Boltzmann equation in the hybrid HSE06+D3 run on HgZnGe2As4 in I-4, temperature: 300 finished: HSE06-BTE ⟨κ_l⟩ at 300 K = 6.00 W m-1 K-1, min. principal κ_L (300 K, BTE, HSE06) = 5.35 W m-1 K-1, κ_L,max/κ_L,min at 300 K (HSE06, BTE) = 1.18, average phonon broadening relative to mode frequency at 300 K from the BTE with the HSE06 hybrid functional = 1.22 %, off-diagonal share of the lattice thermal conductivity at 300 K in an HSE06 BTE calculation = 1.41 %